{"formula": "Al2Au5Zn2 (001)", "sg": "C2/m", "case": "10.4 Å film", "xc": "r2SCAN+SOC", "near-Fermi-level density of states (DOS, window half-width ≈ 0.2 eV) [states/eV per atom]": 0.244}
{"formula": "Ge6MoZr2", "sg": "C222", "xc": "HSEsol", "near-Fermi-level density of states (DOS, window half-width ≈ 0.2 eV) [states/eV per atom]": 0.222}
{"formula": "InRuSc", "case": "(10-10)-oriented film, about 11 Å thick (on the ordered crystal's own axes), with Cd for the outermost In", "xc": "hybrid DFT (HSE06)", "near-Fermi-level density of states (DOS, window half-width ≈ 0.2 eV) [states/eV per atom]": 0.516}
{"formula": "AuGa2Pd2 (100)", "sg": "P4/mbm", "case": "10.7 Å film", "xc": "hybrid DFT (HSE06)", "remark": "doubtful", "near-Fermi-level density of states (DOS, window half-width ≈ 0.2 eV) [states/eV per atom]": 0.371}
{"formula": "MoTiV2 (110)", "sg": "Fm-3m", "case": "8.6 Å film", "xc": "v2-sregTM", "near-Fermi-level density of states (DOS, window half-width ≈ 0.2 eV) [states/eV per atom]": 1.663}
{"formula": "AsPSb2Zr4 (11-20)", "sg": "P-3m1", "case": "7.7 Å film", "xc": "vdW-DF-C09", "near-Fermi-level density of states (DOS, window half-width ≈ 0.2 eV) [states/eV per atom]": 0.608}
{"formula": "GeS2Sc3 (001)", "sg": "Immm", "case": "5.6 Å film", "xc": "hybrid DFT (HSE06)", "near-Fermi-level density of states (DOS, window half-width ≈ 0.2 eV) [states/eV per atom]": 0.404}
{"formula": "Sr3Cu4Al2", "sg": "C2/m", "xc": "SG4", "near-Fermi-level density of states (DOS, window half-width ≈ 0.2 eV) [states/eV per atom]": 0.543}